Formula	Case	Functional	Remark	Distance between cation planes 7 and 8, counting from the side with the higher vacuum potential [Å]
slab model of the monoclinic Hf$_{0.5}$Zr$_{0.5}$O$_{2}$ (110) surface (P21/c, free-standing, 8 cation layers)	Hf/Zr alternating plane by plane, 2×1 in-plane cell, unpassivated	r2SCAN+rVV10	not checked against measurements	1.268
freestanding ZrO$_{2}$ membrane with (112) faces and 8 cation layers, derived from the tetragonal P42/nmc polymorph	indexing cell 3.6 Å × 3.6 Å × 5.2 Å, HCl uptake of 1 per 37 Å² per side	r2SCAN+rVV10	not checked against measurements; it may have no barrier to the lower form; sensitive to the arrangement of H; only metastable	1.686